DFT results

Calculations on a sheet of NbCoTe2 (-1% biaxial strain in its plane) with r2SCAN yield a work function of 4.50 eV. With WC, we obtain for a sheet of Re2S3Se (remark: doubtful) a work function of 4.55 eV. Calculations on a free-standing 2D crystal of IrMoS4 with LDA (remark: doubtful) yield a work function of 4.87 eV. Calculations on a free-standing 2D crystal of VMo2S6 (on the lattice of VSn2S6) with PBEsol yield a work function of 5.88 eV. Calculations on a free-standing 2D crystal of NbW3S8 with PBEsol yield a work function of 5.80 eV. With PBEsol, we obtain for a sheet of CoBr2 a work function of 5.73 eV. Calculations on a sheet of GeGa2Te4 with PBE (remark: doubtful) yield a work function of 4.79 eV. With PBE+rVV10L, we obtain for a free-standing 2D crystal of NbWS4 a work function of 5.92 eV. With revPBE, we obtain for a free-standing 2D crystal of InAsS4 (+1% biaxial strain in its plane) a work function of 6.13 eV. With PBE, we obtain for a free-standing 2D crystal of CoPd5Br2 a work function of 4.97 eV. With rSCAN, we obtain for a free-standing 2D crystal of Co2AsI (remark: doubtful) a work function of 4.56 eV. With PBEsol, we obtain for a free-standing 2D crystal of TiZrNTe2 (+0.75% biaxial strain in its plane) (remark: doubtful) a work function of 4.52 eV.